Simulation summary

TiNb3CN3 (P4/mmm, No. 123), (001)-plane biaxial strain: -2% | PBEsol (remark: doubtful: the k-mesh, or the interpolation on it, may be too coarse) | mean density of states in a window of roughly ±0.2 eV centred on EF 0.425 states/eV per atom
CoCuSi2 (Pmn21, No. 31) | PET-OMat-S (machine-learned potential) (remark: doubtful: it relaxed to a cell whose proportions differ from the given one's by over 8%) | cell volume per atom 13 Å³ per atom